| Compound | Symmetry | Case | Functional | Remark | Result |
|---|---|---|---|---|---|
| the gas-phase dissociation Ta(NtBu)Cl⁺ → TaCl + NtBu⁺ (rearranged) | - | - | ωB97M-V//ωB97X-D3(BJ) | not checked against measurements; includes a large, rough spin-orbit shift; a ground state's spin is unsure | dissociation energy at 0 K 4.79 eV |
| amorphous InGaZnO4 | - | Zn atom (bonded to 4 O; 3.24 Å from the defect) at interstitial H (charge -1; as a hydroxyl; nearest metals Zn at 2.4 Å, Zn at 2.4 Å, Zn at 2.5 Å, In at 2.7 Å and Ga at 2.8 Å) | HSE06 on r²SCAN geometries | such values missed their lab check; a learned potential made the glass; metals trap two of the electrons, and in HSE06 such forms are almost never as stable as charge +1; includes a lasting rearrangement of the glass | quadrupole coupling C_Q of ⁶⁷Zn 28.2 MHz |
| zirconia | #29 | Ni at an interstitial site | r²SCAN with HSE06 band edges | a lower state may be missing | zero phonon line (electron capture at charge +2) 2.98 eV; relaxation energy (electron capture at charge +2) 1.65 eV; mean phonon energy (electron capture at charge +2) 44 meV; lower bound on the Huang Rhys factor (electron capture at charge +2) 37.3; classical barrier to nonradiative capture (electron capture at charge +2) 0.27 eV; emission width at 300 K (electron capture at charge +2) 0.76 eV |
| polar orthorhombic (Pca21) Hf0.5Zr0.5O2 with Ce on 6.25% of the cation sites | - | (111) film, -1% biaxial strain, one Hf15Zr15Ce2O64 SQS, lowest-barrier unconstrained switching path found, 32 f.u. | HSE06 on r²SCAN+rVV10 geometries | - | calculated band gap (at the transition state) 4.14 eV |
| atomic H adlayer on Si-terminated Mo5Si3(110) | - | slab cell with a surface area of 1.01 nm² | rev-vdW-DF2 | not checked against measurements | mean formation energy per adsorbate (1.0 per nm², against H2(g)) -0.54 eV; mean formation energy per adsorbate (4.0 per nm², against H2(g)) -0.43 eV; mean formation energy per adsorbate (6.0 per nm², against H2(g)) -0.35 eV; mean formation energy per adsorbate (8.0 per nm², against H2(g)) -0.30 eV; mean formation energy per adsorbate (9.9 per nm², against H2(g)) -0.25 eV; mean formation energy per adsorbate (11.9 per nm², against H2(g)) -0.21 eV |
| Ta at the coincidence interface of Mo(110) with bcc Ta(110) | - | most stable site, one solute atom per 0.63 nm², matched at 9:8 surface cells, rotated by 19.5°, Ta strained by 1.1% and 1.1% | DFT-r2SCAN | an idealized interface, with no sites tried inside the Ta; an atom of the conductor has entered the other material | shortest Ta-Mo distance from the solute 2.73 Å; Bader charge of the Ta solute 0.60 e; Voronoi volume of the Ta solute 15.9 Å³ |
| CHC(O)CCHCHC on Rh(211) | - | - | rev-vdW-DF2 | this method missed its lab check | formation energy (against CH4(g), H2O(g) and H2(g)) 5.98 eV |
| the Σ31 (651)[-111] symmetric tilt grain boundary in bcc Ta | - | - | DFT-r2SCAN | this method missed its lab check; may depend on the cell's size | grain boundary energy 1.077 J/m²; excess volume per area 0.08 Å |
| the reaction SiHCH2CHCH2* → SiCH2CHCH2* + H* on Si-terminated CoSi2(111) | - | - | r²SCAN+rVV10//rev-vdW-DF2 | the same calculation in rev-vdW-DF2 missed its lab check | activation barrier from the adsorbed reactant 1.01 eV |
| bulk solid MgCl2 | R-3m | etch reaction MgCl2(s) + Hhfac(g) → MgCl(hfac)(g) + HCl(g) | rev-vdW-DF2//r²SCAN+rVV10 | only r2SCAN+rVV10 has a lab check's verdict | overall reaction energy per atom removed 1.77 eV |
| P21/c monoclinic phase of Hf0.5Zr0.5O2 with N dopants at 9.38% of anion sites and charge-neutralizing O vacancies at 4.69% of sites | - | zero external stress, random alloy modelled by one Hf16Zr16O55N6 SQS | DFT-r2SCAN | not checked against measurements | mean optical permittivity 4.93 |
| anatase TiO2(001) bearing 4.7 terminal OH groups per nm², after uptake of 0.8 HCl per nm² | - | reaction HCl(g) → HCl(surface, split or whole), 1.28 nm² slab cell | rev-vdW-DF2//r²SCAN+rVV10 | not checked against measurements; a rebuilt layer, which a real surface needn't reach | mean reaction energy (from zero up to this coverage) -0.86 eV |
| 4H-silicon carbide | - | substitutional Mg on the Si site neighboring a vacant C site, 4H polytype, charge -1, spin 1/2, on the hexagonal site of C and the quasi-cubic site of Si, about Cs symmetry, nucleus: Si with 4 C at 1.88 to 1.89 Å, 3.03 Å from the atom with the most spin, mean of 2 alike | DD-PBE0 on HSE06 geometries | - | net spin on the atom (in its Voronoi cell) 0.017 electrons |
| a stack of monoclinic ZrO2(010) between TiN(001) electrodes | - | interface 2 | DFT-PBEsol | one small model of the interface; the same calculation in HSE06 failed its lab check on electron barriers | hole barrier from the Fermi level to the oxide's VBM 3.31 eV |
| β-Si3N4(0001) with 6.0 Si-H/nm² and 6.0 NH/nm² | - | reaction BuSH → SBu* + H* (by S-H scission, opening one of the surface's Si-N bonds; BuSH = butanethiol), in-plane cell area 1.50 nm² | r²SCAN+rVV10 | - | Bader charge of the reacting Si atom at the transition state 2.97 e; Bader charge of the reacting N atom at the transition state -2.04 e; Bader charge of the reacting S atom at the transition state -0.69 e; Bader charge of the reacting H atom at the transition state 0.40 e |
| hydroxylated MgO(111), with 13.1 bridging OH per nm² | - | reaction O-H* + InMe3 → O-InMe2* + CH4 (first ligand exchange), A_cell = 0.91 nm² | RPBE//r²SCAN+rVV10 | r2SCAN+rVV10 missed its lab check on barriers | activation barrier (from the adsorbed state) 1.03 eV; transition-state energy (relative to the separated reactants) 1.10 eV; reverse barrier (from the adsorbed products) 1.52 eV; overall barrier (largest rise from any state to a later one, desorption included) 1.10 eV |
| reaction Ni(Me-amd)2* → Ni(Me-amd)* + Me-amd* on Ni-terminated δ-Ni2Si(100) (axes b < a < c) precovered with 6.4 CH3 per nm² | - | 1.57 nm² cell, Me-amd: N,N'-dimethylacetamidinate | harmonic transition-state theory on optB88-vdW//rev-vdW-DF2 | the same calculation in rev-vdW-DF2 missed its lab check on clean surfaces' barriers; the barrier may be too high, as the path starts above the reactants' lowest state; the saddle has no imaginary mode on a rigid slab; the surface itself rearranges; the layer rearranges into a higher form than its reference, and a lower one may exist; DFT didn't follow the whole path; the saddle is mainly another motion than the bond's breaking; may be too fast, as any rise to the separated fragments isn't counted | log10 of the reaction probability per collision from the gas (300 °C, if the layer doesn't block it) -0.3 |
| gas-phase dissociative electron attachment e⁻ + Rh(NMe2) → Rh + NMe2⁻ | - | - | ωB97M-V//ωB97X-D3(BJ) | not checked against measurements; a ground state's spin is unsure; an atom's spin-orbit lowering may be too small | thermochemical threshold energy at 0 K 1.84 eV |
| free-standing (01-11) film of 2 cation layers cut from hexagonal (P-3m1) La2O3 | - | Miller indices referred to a 3.9 × 3.9 × 6.1 Å cell, clean surface | r²SCAN+rVV10 | not checked against measurements | mean cation Bader charge in cation layer 1 (counted from the surface, mean of both faces) 2.07 e |
| wz-GaN:Ca,Ge with 16.7% Ca and 16.7% Ge as percentages of all cation sites | - | fully relaxed, one Ga32Ca8Ge8N48 SQS, uniform switching through the layered hexagonal (P6_3/mmc) structure | DFT-PBEsol | the same calculation in r2SCAN+rVV10 missed its lab check; real films switch at far lower fields | intrinsic coercive field from the path's steepest slope (forward) 36.2 MV/cm; intrinsic coercive field from the path's steepest slope (backward) 37.0 MV/cm |
| clean Ru(0001) surface | - | phenol adsorbed, in-plane cell area 1.01 nm² | transition-state theory on optB88-vdW//r²SCAN+rVV10 | not checked against measurements | Arrhenius activation energy of molecular desorption (250 °C) 2.23 eV; log10 of the rate constant of molecular desorption in s⁻¹ (150 °C) -8.1; log10 of the rate constant of molecular desorption in s⁻¹ (250 °C) -3.0; log10 of the rate constant of molecular desorption in s⁻¹ (350 °C) 0.4; log10 of the rate constant of molecular desorption in s⁻¹ (450 °C) 2.8 |
| m-hafnium oxide | - | substitutional Mo on the Hf site, overall spin moment 1 μB when the defect charge is +1, 2 μB when it is 0 | DFT-r2SCAN | such barriers missed their lab check, and real ones can be far lower | classical capture barrier from the configuration-coordinate curves (electron capture at charge +1) 0.68 eV; Marcus capture barrier (electron capture at charge +1) 0.74 eV |
| α-Al2O3 | R-3c | Cl on O's site next to a vacancy of O, in the lowest form on its migration path | DFT-PBEsol | a rival form or path lies close; not checked against measurements | relaxation volume (charge +1, Fermi level at the valence band top) 9.4 Å³; relaxation volume (charge +1, Fermi level at the conduction band bottom) 17.6 Å³ |
| SiH4 adsorbed on Si-terminated ZrSi2(021) (axes c < a < b) | - | - | RPBE//rev-vdW-DF2 | the same calculation in rev-vdW-DF2 missed its lab check | adsorption energy (negative if bound) 0.14 eV |